{"formula": "CuPd₆Te", "sg": "Fm3̄m, #225", "xc": "r²SCAN", "cell volume per atom [Å³ per atom]": 15.4}
{"formula": "Hf₅Sc₅Si₆", "sg": "Amm2, #38", "xc": "r2SCAN+rVV10", "cell volume per atom [Å³ per atom]": 18.9}